Computed values

Crystal & Symmetry & Case & Method & Remark & Result \\
\hline
MgAl$_2$O$_4$ & #227 & spinel structure, in shear on (111) along [1-10], other stresses relaxed & RPBE & past the first instability in r2SCAN & true shear stress (at 28% shear strain) 12.2 GPa; true shear stress (at 31.5% shear strain) 13.3 GPa; true shear stress (at 35% shear strain) 14.1 GPa; true shear stress (at 38.5% shear strain) 14.7 GPa; true shear stress (at 40.3% shear strain) 14.7 GPa; true shear stress (at 42% shear strain) 14.7 GPa \\
Zr & #194 & in shear on (10-10) along [-12-10], other stresses relaxed & RPBE & - & true shear stress (at 8.8% shear strain) 2.32 GPa; true shear stress (at 10.5% shear strain) 1.89 GPa \\
LiF & Fm-3m & in shear on (111) along [11-2], other stresses relaxed & r2SCAN & past the first instability in r2SCAN & true shear stress (at 21% shear strain) 9.97 GPa; true shear stress (at 24.5% shear strain) 10.9 GPa; true shear stress (at 28% shear strain) 11.5 GPa; true shear stress (at 31.5% shear strain) 12.1 GPa; true shear stress (at 35% shear strain) 12.3 GPa; true shear stress (at 38.5% shear strain) 12.6 GPa \\
GaN & F-43m & in shear on (111) along [11-2], other stresses relaxed & r2SCAN & - & true shear stress (at 21% shear strain) 11.0 GPa; true shear stress (at 24.5% shear strain) 12.1 GPa; true shear stress (at 28% shear strain) 13.2 GPa; true shear stress (at 31.5% shear strain) 14.2 GPa; true shear stress (at 35% shear strain) 15.3 GPa; true shear stress (at 38.5% shear strain) 16.3 GPa \\
Mo$_2$C & #60 & ζ-Fe2N-type structure, axes a < c < b, in shear on (010) along [001], other stresses relaxed & r2SCAN & past the first instability in r2SCAN & true shear stress (at 21% shear strain) 19.8 GPa; true shear stress (at 21.9% shear strain) 19.8 GPa \\
AlN & #216 & in shear on (111) along [1-10], other stresses relaxed & RPBE & - & true shear stress (at 1.4% shear strain) 1.17 GPa; true shear stress (at 3.5% shear strain) 2.88 GPa; true shear stress (at 7% shear strain) 5.52 GPa; true shear stress (at 10.5% shear strain) 7.75 GPa; true shear stress (at 14% shear strain) 9.51 GPa; true shear stress (at 17.5% shear strain) 10.8 GPa \\
TiSi2 & Cmcm & C49 structure, axes a < c < b, in shear on (010) along [100], other stresses relaxed & r2SCAN & - & true shear stress (at 1.4% shear strain) 1.68 GPa; true shear stress (at 3.5% shear strain) 4.17 GPa; true shear stress (at 7% shear strain) 8.11 GPa; true shear stress (at 10.5% shear strain) 11.6 GPa; true shear stress (at 14% shear strain) 14.3 GPa; true shear stress (at 17.5% shear strain) 16.3 GPa \\
Ni$_3$Sn$_4$ & #12 & Ni3Sn4-type structure, axes b < c < a, β = 105°, in shear on (100) along [010], other stresses relaxed & r2SCAN & - & true shear stress (at 1.4% shear strain) 0.76 GPa; true shear stress (at 3.5% shear strain) 1.89 GPa; true shear stress (at 7% shear strain) 3.75 GPa; true shear stress (at 10.5% shear strain) 5.45 GPa; true shear stress (at 14% shear strain) 6.94 GPa; true shear stress (at 17.5% shear strain) 8.16 GPa \\
V$_2$AlC & #194 & MAX-phase structure, in shear on (0001) along [2-1-10], other stresses relaxed & PBEsol & - & true shear stress (at 1.4% shear strain) 2.23 GPa; true shear stress (at 3.5% shear strain) 5.49 GPa; true shear stress (at 7% shear strain) 10.3 GPa; true shear stress (at 10.5% shear strain) 13.9 GPa; true shear stress (at 12.2% shear strain) 15.0 GPa; true shear stress (at 14% shear strain) 15.4 GPa \\
RuSi & Pm-3m & in shear on (110) along [1-11], other stresses relaxed & PBEsol & past the first instability in r2SCAN & true shear stress (at 14% shear strain) 16.8 GPa; true shear stress (at 17.5% shear strain) 18.4 GPa; true shear stress (at 19.7% shear strain) 18.6 GPa; true shear stress (at 21% shear strain) 18.5 GPa; true shear stress (at 22.8% shear strain) 18.2 GPa; true shear stress (at 24.5% shear strain) 17.7 GPa \\
PdSi & #62 & MnP-type structure, axes b < a < c, in shear on (010) along [100], other stresses relaxed & RPBE & - & true shear stress (at 1.4% shear strain) 1.01 GPa; true shear stress (at 3.5% shear strain) 2.46 GPa; true shear stress (at 7% shear strain) 4.65 GPa; true shear stress (at 10.5% shear strain) 6.32 GPa; true shear stress (at 14% shear strain) 7.36 GPa; true shear stress (at 17.5% shear strain) 7.75 GPa \\
Os & #194 & in shear on (0001) along [2-1-10], other stresses relaxed & PBEsol & - & true shear stress (at 1.4% shear strain) 3.88 GPa; true shear stress (at 3.5% shear strain) 9.55 GPa; true shear stress (at 7% shear strain) 18.0 GPa \\
RhSi & #198 & B20 structure, in shear on (001) along [110], other stresses relaxed & RPBE & - & true shear stress (at 19.2% shear strain) 13.2 GPa; true shear stress (at 21% shear strain) 13.0 GPa; true shear stress (at 24.5% shear strain) 11.6 GPa \\
TiAl & #123 & L10 structure, in shear on (111) along [1-10], other stresses relaxed & RPBE & - & true shear stress (at 21% shear strain) 7.10 GPa; true shear stress (at 22.8% shear strain) 6.96 GPa; true shear stress (at 24.5% shear strain) 6.46 GPa \\